When TiMnSb (space group P4/nmm) is calculated with r2SCAN, the ΔE_f is -0.38 eV/atom.
When Ta2WAu (space group #67) is calculated with r2SCAN, the ΔE_f is -0.04 eV/atom.
When YAg5Te4 (space group C2/c) is calculated with r2SCAN+rVV10, the ΔE_f is -0.44 eV/atom.
We ran r2SCAN on Pd5Hg2In4 (space group I4/mmm) and found that its ΔE_f is -0.44 eV/atom.
When TiSn3O8 (space group #71) is calculated with r2SCANh, the ΔE_f is -2.21 eV/atom.
When Ba6Ru3O14 (space group P3) is calculated with r2SCAN, the ΔE_f is -2.13 eV/atom.
When ordered BaTe0.5Se2.5 (space group #35) is calculated with r2SCAN, the ΔE_f is -1.24 eV/atom.
When Hf9Ta7N24 (space group #6) is calculated with r2SCAN, the ΔE_f is -1.47 eV/atom.
When Ti11IrO24 (space group C2) is calculated with r2SCAN+U, the ΔE_f is -3.07 eV/atom.
We ran r2SCAN on Li2IrO3 (space group #2) and found that its ΔE_f is -1.56 eV/atom.
When La2ScZr4S10 (space group #12) is calculated with r2SCAN, the ΔE_f is -2.06 eV/atom.
When Pt3Ge2 (space group #62) is calculated with LDA, the ΔE_f is -0.46 eV/atom.
When K4Cu2Te2S (space group #121) is calculated with r2SCAN, the ΔE_f is -0.78 eV/atom.
We ran r2SCAN+rVV10 on LiHf4Cu2Si4P2Se2Cl (space group #139) and found that its ΔE_f is -1.03 eV/atom.
When Ba3Ge4S (space group #140) is calculated with r2SCAN, the ΔE_f is -1.11 eV/atom.
When Ag15ZnSiP15N32 (space group #1) is calculated with r2SCANh, the ΔE_f is -0.23 eV/atom.
We ran HSE06 on Cu2BeSiSe2S2 (space group #5) and found that its ΔE_f is -0.62 eV/atom.
We ran r2SCAN on Cr3Ru2Ge2 (space group P4/mmm) and found that its ΔE_f is -0.03 eV/atom.
When NiRhBi4 (space group #8) is calculated with r2SCAN+rVV10, the ΔE_f is -0.08 eV/atom.
When Ca4Sn9Te13 (space group I4/m) is calculated with r2SCAN, the ΔE_f is -0.76 eV/atom.
When MgNiIr4Zn2 (space group #25) is calculated with r2SCAN, the ΔE_f is -0.17 eV/atom.
When ThTeS (space group #62) is calculated with r2SCAN, the ΔE_f is -1.95 eV/atom.
We ran HSE06 on KBiOTe (space group P4/nmm) and found that its ΔE_f is -0.80 eV/atom.
We ran r2SCAN+rVV10 on LiGeO2F (space group Pnma) and found that its ΔE_f is -2.34 eV/atom.
We ran r2SCAN on ErPdSb (space group #186) and found that its ΔE_f is -1.18 eV/atom.
When Li4CoFe3O8 (space group #51) is calculated with r2SCAN, the ΔE_f is -1.83 eV/atom.
We ran HSE06 on Ca2Ag3SbO6 (space group #12) and found that its ΔE_f is -1.58 eV/atom.
When RbY7Te20 (space group #63) is calculated with PBEsol, the ΔE_f is -1.02 eV/atom.
We ran r2SCAN on TmAl2Ge2 (space group #164) and found that its ΔE_f is -0.45 eV/atom.
We ran r2SCAN on K3SrCaY3Mn4O16 (space group #6) and found that its ΔE_f is -2.68 eV/atom.
When NaAlSi (space group #129) is calculated with r2SCAN, the ΔE_f is -0.15 eV/atom.
We ran HSE06 on Ba2Ge3SiO10 (space group C2/m) and found that its ΔE_f is -2.30 eV/atom.